First-principles data

Calculations on orthorhombic niobium vanadium boride (Nb2V3B6) (Cmmm) with DFT-r2SCAN yield a 400–700 nm absorption cross section per volume of a sphere in water in the small-particle limit of 13 μm²/μm³ and a 700–1350 nm absorption cross section per volume of a sphere in water in the small-particle limit of 5.2 μm²/μm³. With DFT-r2SCAN, we obtain for tetragonal LaAgZnGa2 intermetallic (I-4m2) a 400–700 nm absorption cross section per volume of a sphere in water in the small-particle limit of 17 μm²/μm³ and a 700–1350 nm absorption cross section per volume of a sphere in water in the small-particle limit of 7.1 μm²/μm³. With DFT-r2SCAN, we obtain for Zr4RuPd (Cmmm) a 400–700 nm absorption cross section per volume of a sphere in water in the small-particle limit of 12 μm²/μm³ and a 700–1350 nm absorption cross section per volume of a sphere in water in the small-particle limit of 4.4 μm²/μm³. Calculations on orthorhombic Mg3Zn9Ga2 intermetallic (Immm) with DFT-r2SCAN yield a 400–700 nm absorption cross section per volume of a sphere in water in the small-particle limit of 6.7 μm²/μm³ and a 700–1350 nm absorption cross section per volume of a sphere in water in the small-particle limit of 1.9 μm²/μm³. With DFT-r2SCAN, we obtain for Sc2ZrAl (I-4m2) a 400–700 nm absorption cross section per volume of a sphere in water in the small-particle limit of 16 μm²/μm³ and a 700–1350 nm absorption cross section per volume of a sphere in water in the small-particle limit of 4.2 μm²/μm³. Calculations on Sc3Ru3As2P (P-62m) with DFT-r2SCAN yield a 400–700 nm absorption cross section per volume of a sphere in water in the small-particle limit of 11 μm²/μm³ and a 700–1350 nm absorption cross section per volume of a sphere in water in the small-particle limit of 5.3 μm²/μm³. With DFT-r2SCAN, we obtain for orthorhombic terbium rhodium germanide (TbRhGe) (Pnma) a 400–700 nm absorption cross section per volume of a sphere in water in the small-particle limit of 15 μm²/μm³ and a 700–1350 nm absorption cross section per volume of a sphere in water in the small-particle limit of 6.7 μm²/μm³. With DFT-r2SCAN, we obtain for monoclinic lanthanum mercury carbide (La2HgC2) (C2/c) a 400–700 nm absorption cross section per volume of a sphere in water in the small-particle limit of 35 μm²/μm³ and a 700–1350 nm absorption cross section per volume of a sphere in water in the small-particle limit of 6.6 μm²/μm³. Calculations on tetragonal Ca2Au2Sn intermetallic (P4/mbm) with DFT-r2SCAN yield a 400–700 nm absorption cross section per volume of a sphere in water in the small-particle limit of 25 μm²/μm³ and a 700–1350 nm absorption cross section per volume of a sphere in water in the small-particle limit of 4.9 μm²/μm³. With DFT-r2SCAN, we obtain for cubic MgNbRhIr intermetallic (F-43m) a 400–700 nm absorption cross section per volume of a sphere in water in the small-particle limit of 9.1 μm²/μm³ and a 700–1350 nm absorption cross section per volume of a sphere in water in the small-particle limit of 5.9 μm²/μm³. With DFT-r2SCAN, we obtain for cubic Cu2AgIn intermetallic (Fm-3m) a 400–700 nm absorption cross section per volume of a sphere in water in the small-particle limit of 27 μm²/μm³ and a 700–1350 nm absorption cross section per volume of a sphere in water in the small-particle limit of 0.60 μm²/μm³. With DFT-r2SCAN, we obtain for tetragonal Cu15InAl4 intermetallic (P4/mmm) a 400–700 nm absorption cross section per volume of a sphere in water in the small-particle limit of 24 μm²/μm³ and a 700–1350 nm absorption cross section per volume of a sphere in water in the small-particle limit of 0.79 μm²/μm³.